- Au6CuAl2 [Fmmm]: DFT (PBEsol) average DOS within approximately ±0.2 eV of the Fermi level 0.285 states/eV per atom
- TaSi₂C₃ [I-4m2, No. 119]: r2SCAN meta-GGA a-axis length 3.176 Å, lattice constant c 13.87 Å, crystallographic density Dx 6.482 g cm⁻³, mean nearest-neighbor separation 1.936 Å, minimum distance between any two atoms 1.906 Å
- B2 thorium monoselenide: HSEsol average DOS within approximately ±0.2 eV of the Fermi level 0.285 states/eV per atom, ⟨vF⟩ 9.335 10⁵ m/s
- Cs₂La₂SnPbF₁₂ [P3, No. 143]: HSE06 hybrid DFT (remark: doubtful: it includes the strain energy of another functional's geometry) mixing enthalpy with respect to P321 CsLaPbF₆ and P321 CsLaSnF₆ 0.423 meV/atom